Computed values

DFT (r2SCAN) gives W self-diffusion along the Σ3 (110) twist grain boundary in bcc W (remark: this method missed its lab check) a vacancy migration barrier along [1$\bar{1}$2] (W vacancy) of 1.62 eV, a vacancy migration barrier along [1$\bar{1}$$\bar{1}$] (W vacancy) of 1.36 eV, an E$_{m}$ of the W self-interstitial along [1$\bar{1}$2] of 0.20 eV and an E$_{m}$ of the W self-interstitial along [1$\bar{1}$$\bar{1}$] of 0.20 eV.